DFT results

- cesium silver gallium bromide (CsAgGa₂Br₈) (P-3, trigonal): HSE06 computed Eg (direct) 3.85 eV, computed energy gap including spin-orbit interaction 3.75 eV
- barium lead technetium oxide (BaPbTc₂O₈) (C2/m, monoclinic): HSE06 computed Eg (direct) 1.19 eV
- thallium beryllium bromide (Tl₂BeBr₄) (P2₁/m, monoclinic): HSE06 computed Eg (direct) 4.21 eV, computed energy gap including spin-orbit interaction 3.80 eV, computed direct band gap with SOC 3.89 eV
- lithium barium phosphide (Li₄Ba₃P₄) (Immm, orthorhombic): HSE06 computed Eg (direct) 0.98 eV, computed energy gap including spin-orbit interaction 0.97 eV
- Pt(NH₃)₂(NO₂)₂ (C2/m, monoclinic): HSE06 computed Eg (direct) 3.91 eV, computed energy gap including spin-orbit interaction 3.53 eV, computed direct band gap with SOC 3.64 eV
- YTa(PO₄)₂(SO₄) (Cc, monoclinic): HSE06 computed Eg (direct) 4.80 eV, computed energy gap including spin-orbit interaction 4.76 eV, computed direct band gap with SOC 4.76 eV
- SrCdGeCl6 (P42nm): HSE06 computed Eg (direct) 4.12 eV, computed energy gap including spin-orbit interaction 4.07 eV
- Rb2Sn3Cl8 (C2/m): HSE06 computed Eg (direct) 3.72 eV, computed energy gap including spin-orbit interaction 3.58 eV, computed direct band gap with SOC 3.67 eV
- tungsten chloride (WCl₆) (P-3m1, trigonal): HSE06 computed Eg (direct) 2.40 eV, computed energy gap including spin-orbit interaction 2.35 eV, computed direct band gap with SOC 2.35 eV
- calcium hafnium oxide (Ca₂HfO₄) (Pbam, orthorhombic): GW (G₀W₀@r2SCAN) computed Eg (direct) 6.27 eV, quasiparticle weight at the valence band maximum 0.78, quasiparticle renormalization factor Z at the CBM 0.84, computed energy gap including spin-orbit interaction 6.27 eV, computed direct band gap with SOC 6.27 eV
- LiPbPuBr6 (P-31c): HSE06 computed Eg (direct) 3.32 eV
- Na₂FeCl₂F₄ (C2/m, monoclinic): HSE06 computed Eg (direct) 2.41 eV
- Rb2LiCmBr6 (Fm-3m): HSE06 computed Eg (direct) 5.32 eV, computed energy gap including spin-orbit interaction 5.03 eV
- CoCrO4·H2O (C2/c): HSE06 computed Eg (direct) 2.97 eV
- K₂Lu(CO₃)(PO₄) (P2₁/m, monoclinic): r2SCAN computed Eg (direct) 5.12 eV
- cesium potassium plutonium oxide (Cs₂K₃PuO₆) (C2/m, monoclinic): r2SCAN computed Eg (direct) 2.40 eV, computed energy gap including spin-orbit interaction 1.79 eV
- Gd₂Cu₂O₂TeS (P4mm, tetragonal): HSE06 computed Eg (direct) 1.92 eV, computed energy gap including spin-orbit interaction 1.77 eV
- CdBeSe2 (Pmn21): HSE06 computed Eg (direct) 2.40 eV, computed energy gap including spin-orbit interaction 2.35 eV
- rubidium sodium plutonium chloride (RbNaPuCl₆) (P-31c, trigonal): HSE06 computed Eg (direct) 2.99 eV
- Li2(UO2)3(P2O7)2 (P-1): r2SCAN computed Eg (direct) 2.69 eV, computed energy gap including spin-orbit interaction 2.39 eV
- CdAt₂ (R-3m, rhombohedral): r2SCAN+rVV10 computed Eg (direct) 2.00 eV, computed energy gap including spin-orbit interaction 1.01 eV, computed direct band gap with SOC 1.20 eV
- cesium chromium oxide (Cs₂Cr₂O₇) (C2/c, monoclinic): HSE06 computed Eg (direct) 4.39 eV, computed energy gap including spin-orbit interaction 4.36 eV
- WTeO6 (R-3): r2SCAN computed Eg (direct) 2.89 eV, computed energy gap including spin-orbit interaction 2.41 eV
- C14H12O8S (P-1): HSE06 computed Eg (direct) 4.25 eV, computed energy gap including spin-orbit interaction 4.25 eV